Calculated properties

TiAgZn2 [Fm-3m, No. 225] by MACE-MPA-0 (machine-learned potential) → bulk modulus 99 GPa
β-O by rVV10 → density 1.504 g/cm³, shortest distance from O to another atom 1.229 Å; vs experiment: density = 1.495 g/cm³ (β, crystallographic)
C20F14N4 [P-1, No. 2], external pressure of 3 GPa by rVV10 (remark: doubtful) → hole mass (harmonic mean over directions) 5.083 m_e
LaNi4Ga2Al [R-3m, No. 166] by hybrid DFT (HSE06) → theoretical band gap 0.0 eV
PbNb6S16 [Amm2, No. 38] by PET-OMat-S (machine-learned potential) → volume 23 Å³/atom
V2AlC MAX phase [P63/mmc], +0.75% biaxial strain in the (10-10) plane by DFT (PBEsol) → volume 12 Å³/atom
Sc2VAsO8 [Amm2, No. 38], (001) biaxial strain, ε = +2.25% by RS-DDH → theoretical smallest direct gap 5.688 eV, median energy of the optical transitions 10.10 eV
Ir5Ge [C2/m, No. 12] by PET-MAD-S 1.6 (machine-learned potential) → formation energy 0.1 eV/atom